Calculated properties

## intermetallic Ti$_4$Al$_3$ [#65], $\mathrm{V_{Ti}}^{×}$ (15-fold site), 28-atom cell, Al-rich
WC results
remark: doubtful: it includes the strain energy of another functional's geometry
energy of formation: 3.02 eV

## ZrTi$_2$V$_3$C$_6$ (zirconium titanium vanadium carbide) [#2], $\mathrm{v_{Ti}}^{×}$, 24-atom cell, from the pure elements
PET-OMat-S (machine-learned potential) results
energy of formation: 6.30 eV

## Ga$_5$Al$_2$PAs$_6$ [#119], $\mathrm{P_{i}}^{×}$, 28-atom cell, from the pure elements
HSE06 results
remark: doubtful: it includes the strain energy of another functional's geometry
energy of formation: 3.32 eV

## Sc$_5$Co$_2$Te (scandium cobalt telluride) [#69], $\mathrm{Sc_{Co}}^{×}$, 32-atom cell, from the pure elements
PBEsol results
energy of formation: 2.24 eV